DFT (PBEsol) predicts that orthorhombic Ti<sub>5</sub>Nb<sub>5</sub>Si<sub>6</sub> [Amm2] has an electronic DOS in a window of about ±0.4 eV centered on the Fermi energy of 0.786 states/eV per atom.

DFT (r2SCAN) predicts that Cl substituting for B in Ba2Pt6BGe [R-3m] (1 in 4) has an electronic DOS in a window of about ±0.4 eV centered on the Fermi energy of 0.350 states/eV per atom.

vdW-DF-C09 gives the neutral Mo vacancy (V<sub>Mo</sub>) (site 1 of 3) in trigonal TaMo<sub>2</sub>N<sub>3</sub> [P-31m] (36 atoms per supercell) (remark: doubtful: the average over energy may be far from the value at the Fermi level itself, and can even change the other way) an electronic DOS in a window of about ±0.4 eV centered on the Fermi energy of 0.360 states/eV per atom.

DFT-LDA gives HfTi4Se8Te2 [P-3m1] an electronic DOS in a window of about ±0.4 eV centered on the Fermi energy of 0.452 states/eV per atom.